Calculated properties

Calculations on Cu at the In position (Cu_In) in c-In2O3 (In site with S6 symmetry, charge state +2) with HSE06 hybrid DFT yield an interatomic separation r(Cu-O) for the 6 O atoms closest to Cu of 1.95 angstrom and a harmonic copper–oxygen stretch constant for the 6 closest oxygen atoms of 5.2 eV/Å².
Calculations on F at the O position (F_O) in rutile (TiO2) (charge 0, spin 1/2, about Cs symmetry, nucleus: O with 3 Ti at 1.88 to 1.98 Å, 1.98 Å from the atom with the most spin) with r²SCAN on HSE06 geometries (remark: in a test radical the isotropic part was over 25% off the all-electron value) yield a Fermi contact hyperfine coupling a_iso of ¹⁷O of 4.92 MHz and an anisotropic ¹⁷O hyperfine coupling constant b (A∥ = a + 2b) of -2.93 MHz.